Relaxed structures from a DFT study of CO2 adsorbed on bare bixbyite Y2O3(111)

They can include metastable forms and reference structures, such as a clean host or a free molecule. Learned potentials proposed many of the starting structures, and made any amorphous part.

A slab (CO74Y48), relaxed in r2SCAN+rVV10 with the first 40 atoms held:
123
Lattice="14.9658 0 0 -7.4829 12.9608 0 0 0 25" pbc="T T F"
O -0.028 6.558 5
O -1.793 9.699 5
O 1.81 9.658 5.001
O 3.585 6.307 5.317
O -3.818 6.697 5.316
O 0.222 12.912 5.317
O 9.199 3.11 5.449
O 7.665 6.412 5.45
O 10.955 0.029 5.457
O 5.573 3.434 5.451
O 2.027 3.454 5.459
O 9.457 9.473 5.458
Y 7.277 2.026 5.811
Y 9.565 5.29 5.811
Y 5.596 5.64 5.811
Y -0.003 8.639 5.75
Y -1.866 5.791 5.893
Y 3.393 8.45 5.894
Y -1.538 11.675 5.894
Y 11.103 2.109 6.04
Y 3.754 2.286 6.041
Y 1.62 5.535 6.039
Y 7.582 8.562 6.041
Y -3.504 8.785 6.039
Y 1.873 11.597 6.039
Y 0.318 2.337 6.259
Y -5.621 11.512 6.259
Y 5.294 12.068 6.259
O 1.976 0.774 6.368
O 13.301 1.325 6.368
O 7.161 10.857 6.368
O 5.379 0.816 6.641
O 11.563 4.25 6.64
O 5.496 7.889 6.642
O -0.355 4.382 6.806
O 3.86 10.463 6.805
O -3.515 11.072 6.805
O -1.696 7.598 7.076
O 1.743 7.694 7.076
O -0.058 10.624 7.076
O 7.554 2.277 7.972
O 5.683 5.28 7.968
O 9.206 5.402 7.964
O 10.997 1.896 8.213
O 3.623 2.482 8.219
O 7.81 8.585 8.204
O -4.042 8.661 8.346
O 0.284 2.101 8.44
O 2.002 5.121 8.368
O -5.805 11.65 8.443
O 2.035 12.133 8.356
O 5.502 12.158 8.446
Y 5.578 1.339 8.81
Y 13.132 1.415 8.842
Y 11.015 4.171 8.808
Y 5.843 7.459 8.808
Y 7.168 10.669 8.822
Y 2.13 0.877 8.851
Y -0.005 4.299 9.043
Y 7.491 4.322 8.996
Y -3.738 10.792 9.015
Y 3.734 10.793 9.016
Y 9.11 1.181 9.22
Y 3.965 4.488 9.197
Y 1.816 7.218 9.21
Y 9.376 7.308 9.189
Y -2.131 7.753 9.202
Y 0.307 10.931 9.2
O -0.299 6.496 9.629
O 1.971 9.439 9.593
O -1.679 9.941 9.595
O 12.939 3.502 9.674
O 5.451 9.468 9.681
O -3.446 12.939 9.675
O 7.138 0.065 9.821
O 11.31 6.184 9.788
O 3.96 6.746 9.821
O 5.779 3.248 10.032
O 9.283 3.368 10.044
O 7.401 6.357 10.033
O 1.669 1.048 10.989
O 13.251 0.973 10.993
O 7.541 10.985 10.956
O -3.963 10.517 11.231
O 3.619 11.128 11.23
O 0.327 4.176 11.276
O 9.54 7.857 11.339
O 9.47 0.74 11.377
O 3.448 4.394 11.356
O 1.655 7.306 11.648
O -1.967 7.87 11.69
O 0.325 10.747 11.659
Y -0.33 6.255 11.814
Y 2.175 9.519 11.773
Y -1.849 10.079 11.779
Y 7.386 0.075 11.994
Y -1.718 3.133 12.027
Y 11.16 6.418 11.961
Y 3.843 6.529 12.007
Y 5.596 9.988 11.993
Y -3.961 12.794 11.979
Y 11.567 0.174 12.135
Y 2.038 2.911 12.141
Y 9.022 9.913 12.138
Y 9.368 3.016 12.213
Y 5.473 3.369 12.197
Y 7.666 6.627 12.201
Y 7.506 12.888 12.216
O -2.15 5.189 12.337
O 3.938 1.913 12.597
O 7.33 2.229 12.582
O 9.362 5.228 12.556
O 5.764 5.552 12.57
O 4.002 8.606 12.573
O -1.966 12.111 12.582
O 11.348 2.303 12.715
O 7.256 8.701 12.719
O -5.693 11.892 13.022
O 5.688 11.937 13.011
O 0.073 2.003 13.229
C 0.155 3.114 14.026
O 1.337 3.557 14.212
O -0.917 3.657 14.332

A slab (CO74Y48), relaxed in r2SCAN+rVV10 with the first 40 atoms held:
123
Lattice="14.9658 0 0 -7.4829 12.9608 0 0 0 25" pbc="T T F"
O -0.028 6.558 5
O -1.793 9.699 5
O 1.81 9.658 5.001
O 3.585 6.307 5.317
O -3.818 6.697 5.316
O 0.222 12.912 5.317
O 9.199 3.11 5.449
O 7.665 6.412 5.45
O 10.955 0.029 5.457
O 5.573 3.434 5.451
O 2.027 3.454 5.459
O 9.457 9.473 5.458
Y 7.277 2.026 5.811
Y 9.565 5.29 5.811
Y 5.596 5.64 5.811
Y -0.003 8.639 5.75
Y -1.866 5.791 5.893
Y 3.393 8.45 5.894
Y -1.538 11.675 5.894
Y 11.103 2.109 6.04
Y 3.754 2.286 6.041
Y 1.62 5.535 6.039
Y 7.582 8.562 6.041
Y -3.504 8.785 6.039
Y 1.873 11.597 6.039
Y 0.318 2.337 6.259
Y -5.621 11.512 6.259
Y 5.294 12.068 6.259
O 1.976 0.774 6.368
O 13.301 1.325 6.368
O 7.161 10.857 6.368
O 5.379 0.816 6.641
O 11.563 4.25 6.64
O 5.496 7.889 6.642
O -0.355 4.382 6.806
O 3.86 10.463 6.805
O -3.515 11.072 6.805
O -1.696 7.598 7.076
O 1.743 7.694 7.076
O -0.058 10.624 7.076
O 7.555 2.282 7.964
O 5.674 5.274 7.973
O 9.211 5.394 7.968
O 11.009 1.899 8.204
O 3.623 2.483 8.214
O 7.818 8.576 8.219
O 2.035 12.125 8.346
O 0.292 2.112 8.446
O 2.004 5.127 8.356
O -4.052 8.662 8.368
O -5.809 11.659 8.44
O 5.505 12.158 8.443
Y 2.138 0.875 8.842
Y 5.584 1.331 8.808
Y 13.135 1.413 8.821
Y 11.018 4.166 8.808
Y 5.85 7.455 8.81
Y 7.173 10.673 8.85
Y -0.006 4.326 9.017
Y 7.477 4.307 8.996
Y -3.761 10.81 9.043
Y 3.729 10.796 9.014
Y 9.121 1.182 9.188
Y 3.948 4.475 9.22
Y 1.827 7.224 9.201
Y 9.384 7.278 9.197
Y -2.143 7.774 9.21
Y 0.294 10.924 9.203
O -0.297 6.529 9.593
O 1.963 9.439 9.595
O -1.712 9.966 9.629
O -2.012 3.501 9.681
O 5.442 9.47 9.675
O -3.441 12.959 9.674
O 7.18 0.069 9.787
O 11.341 6.153 9.821
O 3.967 6.741 9.822
O 5.754 3.232 10.045
O 9.285 3.368 10.033
O 7.403 6.327 10.032
O 13.222 0.932 10.956
O 1.696 0.993 10.994
O 7.552 10.986 10.989
O 0.341 4.258 11.23
O 3.603 11.129 11.231
O 9.515 0.765 11.338
O -4.033 10.584 11.276
O 3.385 4.383 11.378
O 9.56 7.772 11.357
O -1.987 7.87 11.648
O 1.658 7.3 11.659
O 0.313 10.724 11.69
Y -0.33 6.313 11.773
Y 2.167 9.517 11.779
Y -1.905 10.114 11.814
Y 7.459 0.082 11.96
Y -1.635 3.115 11.993
Y 11.212 6.363 12.007
Y 3.852 6.522 11.995
Y 5.573 9.989 11.978
Y -3.914 12.876 12.028
Y 11.554 0.186 12.138
Y 1.847 2.85 12.135
Y 8.981 9.734 12.14
Y 14.888 0.011 12.216
Y 9.386 3.003 12.2
Y 5.408 3.334 12.213
Y 7.661 6.531 12.197
O -1.917 12.224 12.334
O 7.327 2.233 12.556
O -2.034 5.187 12.573
O 9.406 5.187 12.57
O 5.746 5.492 12.583
O 3.985 8.602 12.582
O 7.167 8.588 12.596
O 3.8 1.975 12.717
O 11.387 2.321 12.719
O 0.008 2.06 13.012
O 5.659 11.939 13.022
O -5.787 11.89 13.23
C -4.866 11.259 14.025
O -5.077 10.015 14.212
O -3.855 11.912 14.325
